Task: estimate the r²SCAN result for a-Ni0.50Si0.50/Si interface model 4 with Al_Si in plane 2 (site 3, 4 Si in the first shell).
Answer: volume change on adding the dopant 0.935 Å³, residual energy after dopant removal 0.0012 eV and unsigned residual change in volume following dopant removal 0.029 Å³

Task: estimate the OrbMol (a learned potential, on PBE0 structures) result for H3Si-SiH3 bond activation by insertion of AlCl.
Answer: barrier to insertion 138.21 kJ mol⁻¹, ΔEr -56.31 kJ mol⁻¹ and triplet energy of the inserting species relative to its singlet 100.79 kJ mol⁻¹

Q: What does r2SCAN (VASP, relaxed) give for the Ga_Si defect coordinated to 1 Ti and 4 Si at site 4 in plane 2 of Si/a-Ti0.50Si0.50 junction sample 19?
A: The E_seg relative to the bulk is -0.883 eV, the electron Schottky barrier shift ΔφBn is 0.323 eV and the volume change on adding the dopant is 1.06 Å³.

Task: estimate the r2SCAN (our DFT code, on a learned potential's structure) result for a Σ = 5 (310) CSL boundary in Cu containing a monovacancy at the site of small atomic volume.
Answer: specific resistance γR 0.1636 fΩ m²

Q: What does kinetic Monte Carlo on PET-MAD (a learned potential) give for the oxygen adlayer formed by exposing Rh(111) to 100 langmuirs of O2 at 300 K?
A: The oxygen coverage is 0.70 ML.

Task: estimate the HSE06+SOC result for a-Ti0.50Si0.50/Si interface model 2 with In_Si in plane 4 (site 4, 4 Si in the first shell).
Answer: E_seg relative to the bulk -0.957 eV and electron Schottky barrier shift ΔφBn 0.526 eV

Task: estimate the PET-MAD (a learned potential) result for oxygen on a monolayer of Be on Ni on Be(0001) at +4.5% strain.
Answer: oxygen adsorption energy (θ = 1/4 ML) -5.36 eV, adsorption energy E_ads of the O added between 1/4 and 1/2 ML -5.53 eV, differential O adsorption energy from 1/2 to 1 ML -4.49 eV and ν(O–surface) at 1/4 ML coverage 478 cm^-1

Q: What does PET-MAD (a learned potential) give for oxygen on Sc(0001) at -2.5% strain?
A: The oxygen adsorption energy (θ = 1/4 ML) is -7.53 eV, the adsorption energy E_ads of the O added between 1/4 and 1/2 ML is -7.16 eV, the differential O adsorption energy from 1/2 to 1 ML is -7.15 eV and the ν(O–surface) at 1/4 ML coverage is 411 cm^-1.